Calculations on the Y_Hf–Cu_i pair in monoclinic HfO2 (in the q = +2 charge state) with r²SCAN yield a Bader charge of one O atom 3.1 Å from the defect center (lower value of the 2 types at that distance) of -1.36 e, an O Bader charge averaged over 2 atoms of the type with the higher signed value among 2 types 3.1 Å from the defect center of -1.17 e, a Bader charge on a single Hf atom at 3.2 Å from the defect centre of 2.61 e, a Bader charge on a single O atom at 3.4 Å from the defect centre of -1.36 e, a Bader charge on a single O atom at 3.6 Å from the defect centre of -1.36 e and a Bader charge on a single O atom at 4.1 Å from the defect centre of -1.34 e.
Calculations on the B_Al–H_i pair in wurtzite AlN [P6_3mc] (overall spin moment 0 μB when the defect charge is +1, 1 μB when it is 0) with HISS (remark: one charge is never the lowest (negative U); such values missed their lab check) yield a lattice relaxation energy in charge state +1, starting from the relaxed structure of charge state 0 of 1.40 eV, a Huang–Rhys factor for lattice relaxation after the charge-state change 0 → +1, evaluated in charge state +1 of 16, an effective phonon energy ħΩ in charge state +1, along the +1/0 configuration coordinate of 84 meV, a lattice relaxation energy in charge state 0, starting from the relaxed structure of charge state +1 of 0.93 eV, a Huang–Rhys factor for lattice relaxation after the charge-state change +1 → 0, evaluated in charge state 0 of 12 and an effective phonon energy ħΩ in charge state 0, along the +1/0 configuration coordinate of 75 meV.
With HSE06 ΔSCF on r²SCAN+rVV10 geometries, we obtain for a surface Al atom (bonded to 2 F and 3 O, and to C of the adsorbate; 0.8 Å below the adsorbate-free surface's top heavy atom) beside reacted CH2 (turned into CH2F (with F from the slab, on Al)) on fluorinated α-Al2O3(0001) surface with 15.3 bridging F atoms per nm² (at a coverage of 0.73/nm²) (remark: its lab check passed, but had no case like this; its calibration, in a metal, may not carry over; other products may be lower) an Al 2p3/2 core ionization energy (relative to the vacuum level of the surface with no adsorbate, calibrated using one experimental peak) of 81.24 eV.
With r²SCAN+rVV10, we obtain for polar orthorhombic HfO2 (space group 29) with cation-site In at 6.25% and compensating O vacancies on 1.56% of the O sublattice (film constrained in plane to the (111) net of the polar phase, biaxially strained by +2%, own lowest-energy orientation, alloy modeled by one Hf30In2O63 SQS) an effective coordination of In atoms of 5.8, an average bond distance of In to its bonded neighbors of 2.180 Å, an effective coordination of Hf atoms of 6.6, an average bond distance of Hf to its bonded neighbors of 2.138 Å, an effective coordination of O atoms of 3.4 and an average bond distance of O to its bonded neighbors of 2.140 Å.
With ωB97M-V//ωB97X-D3(BJ), we obtain for TiHF3 + SiH4 → TiH2F2 + SiH3F (gas-phase ligand exchange) an Eckart transmission coefficient for the highest-energy transition state at 100 °C of 0.90, an Eckart transmission coefficient for the highest-energy transition state at 200 °C of 0.91, an Eckart transmission coefficient for the highest-energy transition state at 300 °C of 0.92 and an Eckart transmission coefficient for the highest-energy transition state at 400 °C of 0.93.
Calculations on Te-doped InGaZnO4 (R3m, 11.1% of In sites substituted, 1.4×10²¹ cm⁻³) (layered Ga/Zn ordering, periodically repeated neutral impurities of C_s symmetry, r2SCAN lattice of the pure host crystal, spin-orbit coupling not included) with LAK on r²SCAN geometries (remark: the same calculation in HSE06 missed its lab check; another form is close in energy, and other methods may prefer it) yield a ΔE_BM (pristine host, rigid-band model, equal electron density) of 1.323 eV, a m*_e,opt of the undoped host in the RBA at matched carrier density of 0.466 m0 and an unscreened plasmon energy of the undoped host at matched electron density in the rigid-band approximation (RBA) of 2.01 eV.
Calculations on a Cr adatom on Pd(111) with transition-state theory on r²SCAN+rVV10 with PBEsol's prefactor (remark: this method missed its lab check on barriers; the slab's magnetism may be an artefact) yield a single-path hopping rate in the most favourable direction at 25 °C of 1e+11 s⁻¹.
With r²SCAN+rVV10, we obtain for the reaction Si-F + H2S → Si-SH + HF of one molecule with one Si-F bond in fluorosilicate glass (SiOF) with 7 atomic percent fluorine (model composition Si36F8O68) (average of 3 typical bonds) (remark: barely checked against measurements; the glass is a bond-switching model; probably about 0.2 eV too low, to judge by coupled cluster on molecules) an energy of the activated complex relative to the free gas and the bare glass of 1.74 eV and an E_act with respect to the molecule's most favorable state next to the bond of 1.81 eV.
With r²SCAN on rescaled PBEsol geometries, we obtain for a free-standing (0001) nanofilm (thickness 1.19 nm) of Co [P6_3/mmc] (6-atomic-layer slab, ordered F adsorption on the top side at a coverage of 9.6 × 10¹⁴ atoms/cm², conduction along [1-100] at 300 K) (remark: not checked against measurements; for the clean film: a lower magnetic state may have been missed) a ballistic conductance ratio G/G_clean (same crystallographic direction) of 0.915.
With r²SCAN, we obtain for N on Ge's site next to interstitial O in diamond-cubic Ge [Fd-3m] (at the measured lattice, charge -1, C1 symmetry, local vibrational mode: the highest of 4, an asymmetric Ge-O-Ge stretch) a mode frequency (harmonic) of 832 cm⁻¹, a harmonic wavenumber for a supercell of 64 lattice sites with single-k-point sampling of 843 cm⁻¹, a harmonic wavenumber after ¹⁶O → ¹⁸O isotopic substitution of the defect's oxygen of 790 cm⁻¹ and a harmonic wavenumber after ¹⁴N → ¹⁵N isotopic substitution at the defect N atom of 832 cm⁻¹.
With HSE06, we obtain for the Y_Zr–H_i pair in ZrHfO4 [Pc] (polar orthorhombic phase, Hf and Zr in alternate (001) planes, charge +1, spin 1/2, about C1 symmetry, nucleus: Hf with 7 O at 2.05 to 2.22 Å, 2.15 Å from the atom with the most spin) (remark: a lower, rearranged state exists) a spin-up minus spin-down electron count in the atom's Voronoi cell of -0.019 electrons, a local s-channel spin population (PAW-sphere projection) of -0.001 electrons, an atomic p spin population ρ_p (PAW sphere) of -0.001 electrons and a d contribution to the site's PAW-sphere spin magnetisation of -0.019 electrons.
With optB88-vdW on rev-vdW-DF2 geometries, we obtain for an ordered monolayer of the alkyne C14H26 (R-C≡CH → RCC* + ½ H2, R = dodecyl) on bare RuAl(110) (remark: not checked against measurements; r2SCAN+rVV10's magnetism here may be an artefact; a small difference, which magnifies errors) a grafting energy per additional molecule between grafting densities of 3.19 and 3.99 nm⁻² (negative = favourable) of -4.0 eV and a grafting energy per additional molecule between grafting densities of 3.99 and 5.32 nm⁻² (negative = favourable) of -2.4 eV.
With G0W0@ωB97X-D3(BJ)//ωB97X-D3(BJ), we obtain for gaseous MoO(acac) (name: (acetylacetonato)oxomolybdenum) (remark: not checked against measurements; a ground state's spin is unsure) a binding energy of occupied level 13, counted from the highest, with levels of like energy grouped of 14.5 eV, a binding energy of occupied level 14, counted from the highest, with levels of like energy grouped of 14.5 eV, a binding energy of occupied level 15, counted from the highest, with levels of like energy grouped of 15.0 eV, a binding energy of occupied level 16, counted from the highest, with levels of like energy grouped of 15.2 eV, a binding energy of occupied level 17, counted from the highest, with levels of like energy grouped of 15.5 eV and a binding energy of occupied level 18, counted from the highest, with levels of like energy grouped of 16.6 eV.
With rev-vdW-DF2 on r²SCAN+rVV10 geometries, we obtain for the reaction Mg-O + HF → Mg-F + H-O of one molecule with one Mg-O bond in vitreous MgAl2O4 (one 1.96 Å bond, chosen for its low-lying saddle point, between the attacked Mg (bonded to 5 O) and the leaving O (bonded to 2 Al and 1 Mg, at 109° and 133° to the bond)) (remark: not checked against measurements; a learned potential made the glass; other bonds change too; the search is unsure in glasses with a metal) a reactant complex energy with respect to the isolated molecule and the empty glass of -0.48 eV.
Calculations on the Li_Ga–Si_Ga pair in α-GaN (ground-state structure at each charge state q) with HSE06 (remark: not checked against measurements) yield a lowest eigenvalue of the elastic dipole tensor in charge state +1, with the Fermi level at the VBM (positive for lattice expansion) of -5.9 eV, an elastic dipole tensor, middle principal component, q = +1, E_F at VBM, positive if the defect expands the lattice of -3.3 eV and a largest eigenvalue of the defect force-dipole tensor at charge +1, with the Fermi level at the valence band edge (positive when the defect expands the lattice) of 2.0 eV.
With r²SCAN, we obtain for a nitrogen dangling bond with two Si neighbours and one Ga neighbour plus an added F atom, near the interface of Si3N4 grown on the polar faces of GaN (interface 1 between GaN (Ga face, (0001)) and amorphous Si3N4, 1.1 Å into the Si3N4) (remark: one site in one model; a lower structure may be missing; the passivant doesn't stay bonded at the defect; the defect moves or rebonds away from this site; the same calculation in HSE06 missed its lab check) a thermodynamic charge-state transition energy (-1/-2) from the valence band top of GaN of 1.18 eV.
With r²SCAN+rVV10, we obtain for a free-standing (0001) film of 8 cation layers cut from hexagonal (P-3m1) La2O3 (orientation given in the axes of a 3.9 × 3.9 × 6.1 Å cell, both faces clean) (remark: not checked against measurements) a mean cation–anion bond length in cation layer 1 (numbered from the surface, average of the two faces) of 2.438 Å, a mean cation–anion bond length in cation layer 2 (numbered from the surface, average of the two faces) of 2.451 Å, a mean cation–anion bond length in cation layer 3 (numbered from the surface, average of the two faces) of 2.450 Å and a mean cation–anion bond length in cation layer 4 (numbered from the surface, average of the two faces) of 2.450 Å.
With GGA-PBEsol, we obtain for Ni hopping between interstitial positions in c-BN (path: the lowest for long-range travel, charge 0) (remark: not checked against measurements) a migration energy of 1.38 eV, a migration volume (positive if pressure raises the barrier) of 0.1 Å^3, a rate of change of the diffusion barrier with equibiaxial tensile strain in the (001) plane, lowest value over orientations of -11 meV/%, a dE_m/dε for in-plane biaxial strain, (001) plane (ε > 0 in tension, max. over orientations) of 1 meV/%, a lower limit over orientations of the slope of hopping barrier versus tensile strain, uniaxial loading along [110] of -153 meV/% and a maximum strain derivative of the migration barrier over orientations, uniaxial stress along [110] (tensile strain positive) of 141 meV/%.
Calculations on the Al_Ti–H_i pair in rutile TiO2 (charge -1, spin 1/2, about C1 symmetry, nucleus: O with 3 Ti at 1.88 to 2.04 Å, 2.04 Å from the atom with the most spin) with r²SCAN on HSE06 geometries (remark: in a test radical the isotropic part was over 25% off the all-electron value) yield an a_iso(¹⁷O) of 3.38 MHz and a ¹⁷O anisotropic hfi parameter (A∥ − a)/2 of -1.83 MHz.
Calculations on a freestanding NW (wire axis ∥ [100], D = 0.56 nm) of AlMo3 [Pm-3n] (wire stoichiometry Al2Mo6, 8 atoms in the 1D unit cell, temperature 300 K, axial current flow) with PBEsol + non-self-consistent spin-orbit coupling on rescaled r²SCAN geometries (remark: not checked against measurements) yield a ballistic conductance for a Fermi level shift of -0.2 eV of 4.80 G₀, a ballistic conductance for a Fermi level shift of -0.1 eV of 5.43 G₀, a ballistic conductance for a Fermi level shift of +0.1 eV of 4.23 G₀ and a ballistic conductance for a Fermi level shift of +0.2 eV of 5.51 G₀.
Calculations on one Sn atom incorporated in the a-SiC:H network with 42% H (defect charge +2, E_F at mid-gap, mean over cells (lowest-energy site in each)) with r²SCAN (remark: not checked against measurements; the glass is a bond-switching model) yield a solution energy relative to bulk Sn of 4.75 eV and an insertion energy relative to an isolated Sn atom of 1.62 eV.
With DD-PBE0 on HSE06 geometries, we obtain for In on Ga's site next to a vacancy of Ga in beta-Ga2O3 [C2/m] (charge -1, spin 1, on the Ga site with 4 O at a mean 1.84 Å and the Ga site with 6 O at a mean 2.00 Å, about Cs symmetry, nucleus: O with 4 Ga at 1.87 to 2.10 Å, 9.73 Å from the atom with the most spin, mean of 2 alike) an a_iso(¹⁷O) of -2.37 MHz, a ¹⁷O anisotropic hfi parameter (A∥ − a)/2 of -2.39 MHz, an e²qQ/h for ¹⁷O of -2.28 MHz and a spin-up minus spin-down electron count in the atom's Voronoi cell of 0.024 electrons.
With GGA-PBEsol, we obtain for the band of the symmetric Si-H stretch of SiH3 bonded to Si (one mode per cell) at the reacting site after the step Si2H6(g) → SiH3* + SiH3* (at two bonded surface atoms (bare Si and bare Ge)) on otherwise H-covered Si(110) (1.3 nm² cell) (remark: not checked against measurements; the product may have lower forms; rough, from few k-points) an I_IR per cell (in-plane, x + y) of 30 km/mol.
With HSE06 on r²SCAN+rVV10 geometries, we obtain for Pbcn-phase HfO2 with Er substituting 6.25% of the cations, compensated by O vacancies at 1.56% of O sites (film constrained in plane to the (001) net of the polar phase, biaxially strained by -2%, own lowest-energy orientation, alloy modeled by one Hf30Er2O63 SQS) (remark: not checked against measurements) an energy above the polar Pca2_1 film of -9.5 meV per formula unit.
Calculations on a Hf atom (bonded to 1 H at 1.98 Å and 6 O at 2.06 to 2.29 Å; bonded to the added H; 2.7 Å into the monoclinic HfO2(010) from the electrode's outer plane) at interstitial H (1.6 Å into the monoclinic HfO2(010) from the electrode's outer plane) in a stack of (010)-oriented monoclinic HfO2 between (110)-oriented molybdenum electrodes with an additional 5.6 oxygen atoms per square nanometre with r²SCAN ΔSCF (remark: atoms' shifts narrowly missed their lab check; one small model of the interface; without the defect, a final state screened by an electron from the metal, up to 1 eV under the poorly screened one; the frozen core made Hf's shifts 21% too large in test molecules) yield an E_B(Hf 4f, with defect) − E_B(Hf 4f, same atom without defect) of -0.24 eV.
Calculations on a PtSSe (S-Pt-Se from the bottom) on SnS2 bilayer in AbC CbA stacking (stacking order: bottom → top, anions: uppercase, in-plane lattices: strained to match) with rev-vdW-DF2 (remark: not checked against measurements; sensitive to the choice of valence shells) yield an energy measured from that of the AbC AcB stacking sequence of 83.62 meV per unit cell and a vertical distance between the nearest atomic planes of adjacent layers of 3.582 Å.
With DD-PBE0, we obtain for oxygen interstitial defect in a-Ga-Zn-O, Ga/Zn = 1/2 (at a site where it rests at charge 0 as a peroxide ion, with O bonded to Zn at 1.97 Å, Ga at 2.21 Å, Zn at 2.24 Å, and O bonded to Zn at 1.93 Å, Zn at 2.00 Å) (remark: a learned potential made the glass; not checked against measurements, and a related check on crystals missed; one site in one model; includes a lasting rearrangement of the glass) a transition level ε(0/2-) measured down from the CBM of 2.02 eV and a transition level ε(0/2-) measured from the VBM of 1.95 eV.
Calculations on OH adsorbate on RhSi(011) in the MnP structure type (axis setting b < a < c), Si-terminated and precovered with 12.6 Si atoms per nm² (slab cell with a surface area of 1.58 nm²) with r²SCAN+rVV10//rev-vdW-DF2 (remark: the same calculation in rev-vdW-DF2 missed its lab check on clean surfaces; the surface itself rearranges; the layer rearranges into a higher form than its reference, and a lower one may exist; the search may have missed a lower arrangement of the layer) yield a formation energy referenced to gas-phase H2O and H2 of -1.32 eV and a change in adsorption energy relative to the clean surface (positive = weaker binding) of 0.03 eV.
With r²SCAN, we obtain for H hopping between interstitial positions in Ti3SiC2 [P6_3/mmc] (highest-energy transition state of (001) in-plane migration, H with 2 Si and 1 Ti neighbors) a shortest hydrogen-silicon distance of 1.81 Å, a shortest hydrogen-titanium distance of 1.86 Å, a shortest distance from H to any Si site of the undistorted host lattice of 1.62 Å and a site-to-site distance d for the H jump of 2.03 Å.
Calculations on the decomposition of surface-bound HN(CH3)2 to surface-bound N(CH3)2 and hydrogen adatom on Pt(111) with harmonic transition-state theory on RPBE//rev-vdW-DF2 yield a log10 of the rate constant of the forward reaction in s⁻¹ at 200 °C of 2.0, a log10 of the rate constant of the forward reaction in s⁻¹ at 300 °C of 4.0, a log10 of the rate constant of the forward reaction in s⁻¹ at 400 °C of 5.5, a log10 k_b (s⁻¹ per site, unit coverages) at 300 °C of 10.4 and a log10 of the reactive sticking probability at 300 °C of -9.7.
With RPBE on r²SCAN geometries, we obtain for a knocked-on sulfur atom in WS2 (2H, 3-fold W-coordinated PKA, 150 atoms, T = 0 K, r2SCAN+rVV10 lattice constants, PKA direction [0.8 -1 0.2 -0.14] at 60° to a bond, impact parameter 1.4 Å on the S atom 2.8 Å ahead, one run, E_PKA = 14.3 eV) (remark: not checked against measurements) a stored energy E_stored of the displacement damage after structural relaxation of 6.37 eV.
Calculations on oxygen vacancy with incorporated nitrogen near the interface of amorphous HfO2 on amorphous SiO2, model 2 (a-HfO2 side of interface 1, d = 0.3 Å) with r²SCAN (remark: one site in one model; a lower structure may be missing; not checked against measurements) yield an E_bind of N (isolated-atom reference, positive = stable against loss of the atom), same charge +2 with and without the atom of 1.94 eV and a binding energy with respect to atomic N (positive = exothermic binding) at E_F = E_V + E_g/2 of amorphous HfO2 of 5.15 eV.